Computed values

According to DFT-r2SCAN, Rb₂K₂HgP₂ in R-3m has a CBM effective mass of 0.30 mₑ.

At the mBJ level, Ag₂HfSO₆ in Fm-3m shows a CBM effective mass of 0.53 mₑ.

At the DFT (LDA) level, C₅H₅FBrN in P2₁/m (at 3 gigapascals) shows a CBM effective mass of 1.71 mₑ.

According to rVV10, carbon disulfide in Pbcn (at 1.5 gigapascals) has a CBM effective mass of 1.02 mₑ.

At the SCAN level, Ag₂AlInO₄ in P2/m shows a CBM effective mass of 0.40 mₑ.

According to DFT-r2SCAN, In₆Al₃GaP₁₀ in Pm (biaxially strained by -1.5% in the (100) plane) has a CBM effective mass of 0.21 mₑ.

At the rVV10 level, C₃₁H₁₉N₃ in Cc (biaxially strained by -0.5% in the (001) plane) shows a CBM effective mass of 6.37 mₑ.

According to DFT-PBEsol, La₂NiHgO₆ in R-3 has a CBM effective mass of 2.29 mₑ.

According to HSE06+D3(BJ), C₄H₄TlI₃N₂ in P-1 (remark: doubtful) has a CBM effective mass of 1.95 mₑ.

According to HSE06+D3, C₇H₅P in Pc (uniaxial [010] strain of +0.5%) (remark: doubtful: the cell may not be fully relaxed) has a CBM effective mass of 2.21 mₑ.

At the mBJ level, SbTaO₄ in Cmc2₁ shows a CBM effective mass of 1.63 mₑ.

At the WC level, Ca2Pb3O8 in C2/m shows a CBM effective mass of 0.34 mₑ.

According to GLLB-SC, 3R beta-CuCNS (remark: doubtful) has a CBM effective mass of 0.53 mₑ.

At the DFT-HSE06 level, CsAgAu₂Se₂ in C2/m shows a CBM effective mass of 0.39 mₑ.

At the DFT-r2SCAN level, Cu₂HfS₂Se in C2/m shows a CBM effective mass of 0.77 mₑ.

At the DFT-PBEsol level, CsKInBi in R3m shows a CBM effective mass of 0.44 mₑ.

According to r²SCAN+rVV10, C₁₀H₁₀F₆ClN₂P in C2/m (under +3% shear between [100] and [010]) (remark: doubtful) has a CBM effective mass of 3.29 mₑ.

At the DFT-HSE06 level, Mg₂CdHgTe₄ in I-4 (biaxially strained by +3% in the (001) plane) shows a CBM effective mass of 0.14 mₑ.

According to r²SCAN+D3(BJ), InGaO₃ in Cmc2₁ (biaxially strained by -1% in the (010) plane) has a CBM effective mass of 0.24 mₑ.

At the DFT-r2SCAN level, InAlSbAs in P3m1 shows a CBM effective mass of 0.05 mₑ.

At the DFT-HSE06 level, NaCuBi₂O₂Se₂ in P-4m2 shows a CBM effective mass of 0.29 mₑ.

According to WC, CsGaTe2 in Ama2 has a CBM effective mass of 0.79 mₑ.

At the DFT-PBEsol level, Sb₄Ta₂O₁₁ in P-1 (biaxially strained by -1.5% in the (001) plane) shows a CBM effective mass of 0.96 mₑ.

At the DFT-r2SCAN level, Cd3Be5Te8 in R3m (remark: doubtful) shows a CBM effective mass of 0.23 mₑ.